formula & symmetry & method & result \\
\hline
Mg2NiO3 & Immm, orthorhombic & MACE-MPA-0 (machine-learned potential) & shear modulus (Hill average) 101.7 GPa; Young's modulus (Hill average) 250.9 GPa; Poisson's ratio (Hill average) 0.234; longitudinal speed of sound in a polycrystal 8.088 km/s; transverse speed of sound in a polycrystal 4.768 km/s; elastic Debye temperature 739.9 K \\
Rb2SnTe4Zn & I-42m, tetragonal & PET-OMAD-S (machine-learned potential) & shear modulus (Hill average) 10.85 GPa; Young's modulus (Hill average) 27.11 GPa; elastic constant C11 29.94 GPa; elastic constant C12 9.78 GPa; elastic constant C13 9.77 GPa; elastic constant C33 46.87 GPa \\
BiBr6CsPb & P312, trigonal & PBEsol & shear modulus (Hill average) 2.71 GPa; Young's modulus (Hill average) 7.40 GPa; elastic constant C11 17.67 GPa; elastic constant C12 12.71 GPa; elastic constant C13 7.37 GPa \\
Al8AuPt3 & Pm-3m, cubic & PET-MAD-S 1.6 (machine-learned potential) & shear modulus (Hill average) 34.04 GPa; Young's modulus (Hill average) 92.92 GPa; highest zone-centre vibration of the computed cell 319.2 cm⁻¹; energy of mixing from AuAl2 and PtAl2 in the Fm-3m structure -3.002 meV/atom; Poisson's ratio (Hill average) 0.365; longitudinal speed of sound in a polycrystal 4.492 km/s \\
BeSeTe3Zn3 & Amm2, orthorhombic & MACE-MPA-0 (machine-learned potential) & shear modulus (Hill average) 25.05 GPa; Young's modulus (Hill average) 64.93 GPa; Poisson's ratio (Hill average) 0.296; longitudinal speed of sound in a polycrystal 4.065 km/s; transverse speed of sound in a polycrystal 2.187 km/s; elastic Debye temperature 244.0 K \\
O4SiSr2 & Fddd, orthorhombic & rigid-ion Morse (force field) & shear modulus (Hill average) 26.70 GPa; Young's modulus (Hill average) 71.12 GPa; Poisson's ratio (Hill average) 0.332; longitudinal speed of sound in a polycrystal 5.113 km/s; transverse speed of sound in a polycrystal 2.565 km/s; elastic Debye temperature 342.6 K \\
TiV4W & F-43m, cubic & PET-OMat-S (machine-learned potential) & shear modulus (Hill average) 46.03 GPa; Young's modulus (Hill average) 127.3 GPa; elastic constant C11 244.5 GPa; elastic constant C12 148.0 GPa; elastic constant C44 44.62 GPa; Poisson's ratio (Hill average) 0.382 \\
GaN3Sc2 & Immm, orthorhombic & PBEsol & shear modulus (Hill average) 127.1 GPa; Young's modulus (Hill average) 317.8 GPa; Poisson's ratio (Hill average) 0.251; longitudinal speed of sound in a polycrystal 8.549 km/s; transverse speed of sound in a polycrystal 4.931 km/s \\
IrNbTa2 & P4/mmm, tetragonal & PET-OMat-S (machine-learned potential) & shear modulus (Hill average) 75.75 GPa; Young's modulus (Hill average) 204.1 GPa; elastic constant C11 317.0 GPa; elastic constant C12 173.9 GPa; elastic constant C13 179.2 GPa; elastic constant C33 302.3 GPa \\
AgAu4 & I4/mmm, tetragonal & EAM (force field) & shear modulus (Hill average) 29.82 GPa; Young's modulus (Hill average) 83.88 GPa; elastic constant C11 203.3 GPa; elastic constant C12 110.2 GPa; elastic constant C13 137.6 GPa; elastic constant C33 166.9 GPa \\
Mg4ZnO5 & C2/m & PET-MAD-S 1.6 (machine-learned potential) & shear modulus (Hill average) 120.4 GPa; Young's modulus (Hill average) 289.5 GPa; Poisson's ratio (Hill average) 0.202; longitudinal speed of sound in a polycrystal 8.657 km/s; transverse speed of sound in a polycrystal 5.288 km/s; elastic Debye temperature 825.0 K \\
Mg2PbS3 & P-3m1, trigonal & PET-OMAD-S (machine-learned potential) & shear modulus (Hill average) 41.58 GPa; Young's modulus (Hill average) 103.3 GPa; elastic constant C11 115.0 GPa; elastic constant C12 39.73 GPa; elastic constant C13 41.68 GPa; elastic constant C33 126.5 GPa \\
CCa2CdIr & P4/mmm, tetragonal & PET-OMat-S (machine-learned potential) & shear modulus (Hill average) 40.94 GPa; Young's modulus (Hill average) 103.7 GPa; elastic constant C11 125.7 GPa; elastic constant C12 8.09 GPa; elastic constant C13 33.73 GPa; elastic constant C33 352.2 GPa \\
Sc3Ag2Ir & P-3m1 & PET-OMAD-S (machine-learned potential) & shear modulus (Hill average) 42.56 GPa; Young's modulus (Hill average) 113.4 GPa; highest zone-centre vibration of the computed cell 243.3 cm⁻¹; energy of mixing from ScIr and ScAg in the Pm-3m structure -20.86 meV/atom; Poisson's ratio (Hill average) 0.332; longitudinal speed of sound in a polycrystal 4.507 km/s \\
Al4AsBa2Si3 & P-4m2, tetragonal & PET-MAD-S 1.6 (machine-learned potential) & shear modulus (Hill average) 21.65 GPa; Young's modulus (Hill average) 57.98 GPa; elastic constant C11 88.31 GPa; elastic constant C12 49.92 GPa; elastic constant C13 39.91 GPa; elastic constant C33 105.1 GPa \\
Cd3MgS4 & P-43m, cubic & PBEsol & shear modulus (Hill average) 17.38 GPa; Young's modulus (Hill average) 47.57 GPa; elastic constant C11 73.14 GPa; elastic constant C12 53.94 GPa; elastic constant C44 25.85 GPa \\
Al2GeMgN4 & I-42m, tetragonal & vdW-DF-cx & shear modulus (Hill average) 92.61 GPa; Young's modulus (Hill average) 234.4 GPa; elastic constant C11 246.3 GPa; elastic constant C12 118.6 GPa; elastic constant C13 139.6 GPa \\
Y2SbO2 & I4/mmm & MACE-MPA-0 (machine-learned potential) & shear modulus (Hill average) 30.70 GPa; Young's modulus (Hill average) 82.64 GPa; elastic constant C11 131.9 GPa; elastic constant C12 87.79 GPa; elastic constant C13 55.87 GPa; elastic constant C33 143.7 GPa \\
CsNa2SbO4 & I-42m & PBEsol & shear modulus (Hill average) 17.86 GPa; Young's modulus (Hill average) 46.46 GPa; elastic constant C11 78.61 GPa; elastic constant C12 30.32 GPa; elastic constant C13 25.90 GPa \\
MoIrGeSi & P4mm & PET-OMat-S (machine-learned potential) & shear modulus (Hill average) 47.78 GPa; Young's modulus (Hill average) 133.0 GPa; elastic constant C11 260.6 GPa; elastic constant C12 210.9 GPa; elastic constant C13 144.5 GPa; elastic constant C33 316.8 GPa \\
BiIn2S3SeY & Pm, monoclinic & PBEsol & shear modulus (Hill average) 22.45 GPa; Young's modulus (Hill average) 57.16 GPa; Poisson's ratio (Hill average) 0.273; longitudinal speed of sound in a polycrystal 3.562 km/s; transverse speed of sound in a polycrystal 1.991 km/s; elastic Debye temperature 223.4 K \\
Ge2In4STe & I-4, tetragonal & PBEsol & shear modulus (Hill average) 19.71 GPa; Young's modulus (Hill average) 51.65 GPa; highest zone-centre vibration of the computed cell 238.8 cm⁻¹; energy of mixing from In2GeTe and In2GeS in the I-42d structure 14.66 meV/atom; Poisson's ratio (Hill average) 0.310; longitudinal speed of sound in a polycrystal 3.669 km/s \\
Ag2BeSiTe4 & I-42m, tetragonal & PET-OMAD-S (machine-learned potential) & shear modulus (Hill average) 16.99 GPa; Young's modulus (Hill average) 45.86 GPa; elastic constant C11 62.76 GPa; elastic constant C12 41.50 GPa; elastic constant C13 44.39 GPa; elastic constant C33 73.67 GPa \\
Cu2LaPd & R3m, rhombohedral & PET-OMat-S (machine-learned potential) & shear modulus (Hill average) 26.67 GPa; Young's modulus (Hill average) 71.85 GPa; elastic constant C11 128.0 GPa; elastic constant C12 58.64 GPa; elastic constant C13 54.08 GPa; elastic constant C33 115.8 GPa \\